Simulation summary

rev-vdW-DF2//r2SCAN+rVV10 run on a-SiO2 (4.1 Si-CH3/nm²), reaction MoCl5 → MoCl4* + Cl* (opening one of the surface's Si-O bonds), 1.45 nm² cell (remark: r2SCAN+rVV10 missed its lab check on barriers; may include the release of crowding strain; one patch of a glass that a learned potential made; the slab may have a lower form) finished: ΔE‡ (from the adsorbed state) = 1.79 eV, energy of the transition state with respect to the separated reactants = 1.32 eV